Computed values

Calculations on PbGeSi2C2Sn2 (space group C2) with GGA-PBEsol (remark: doubtful: it relaxed to a cell whose proportions differ from the given one's by over 8%) yield a density of states within about 0.4 eV of the Fermi energy of 0.170 states/eV per atom and a ΔH_mix relative to GeSiCSn (I212121) and PbSiCSn (I212121) of 34.11 meV atom⁻¹.

Calculations on FeCo11Ni3Cu3 (space group P31m) (middle pair) with GGA-PBEsol yield a density of states within about 0.4 eV of the Fermi energy of 0.986 states/eV per atom, a near-E_F spin polarization of -49.83 %, a total spin moment per cell of 43.58 μ_B, a maximum local spin moment of 2.381 μ_B and a pair interaction energy (negative = attractive) of 0.097 eV.

Calculations on AlIrCo4 (space group F-43m) with r²SCAN yield a density of states within about 0.4 eV of the Fermi energy of 0.925 states/eV per atom, a near-E_F spin polarization of -61.67 % and a maximum local spin moment of 1.875 μ_B.

Calculations on a neutral Cu vacancy in Mo3Ir2Cu3 (space group R32) (32-atom cell) with HSE06 yield a density of states within about 0.4 eV of the Fermi energy of 0.501 states/eV per atom.

With r²SCAN, we obtain for a neutral H interstitial in SrAg4In8 (space group C2/m) (26-atom cell) a density of states within about 0.4 eV of the Fermi energy of 0.299 states/eV per atom.

Calculations on Mg2FeO4 (space group I41/amd) with LDA+U yield a density of states within about 0.4 eV of the Fermi energy of 0.460 states/eV per atom, a near-E_F spin polarization of 96.23 % and a maximum local spin moment of 3.963 μ_B.

With GGA-PBEsol, we obtain for La3Ga4Cl (space group I4/mcm) a density of states within about 0.4 eV of the Fermi energy of 0.413 states/eV per atom.

With HSE06, we obtain for the Ga_Al defect in Ba2ZnAl (space group R3m) (1 in 7) a density of states within about 0.4 eV of the Fermi energy of 0.859 states/eV per atom.